First-principles data

When a defect pair of a Ga vacancy and Si on the Ga site in GaN (charge -1, spin 1/2, about C1 symmetry, nucleus: Ga with 4 N at 1.92 to 1.96 Å, 1.92 Å from the atom with the most spin, the lower in isotropic coupling's size of 2 such) is calculated with PBEsol on HSE06 geometries (remark: the isotropic part lacks core polarization), the isotropic ⁶⁹Ga hyperfine coupling a is -76.8 MHz and the axial ⁶⁹Ga hyperfine coupling b (A∥ = a + 2b) is 1.23 MHz.